ordered Hf0.5Ti0.5Ru (Fm-3m), spin-orbit: if heavy / Ziman's formula (on r²SCAN's electron-phonon coupling, with PBEsol's spin-orbit correction) / phonon-limited TCR at 300 K (r2SCAN, including any SOC correction) 0.380 % per K
CsKSb (R-3m), start: r²SCAN / G0W0 from r²SCAN / min. E_g^dir (G0W0, r2SCAN start) 1.22 eV / G₀W₀/r²SCAN gap difference E_g(direct) − E_g(fundamental) 0.06 eV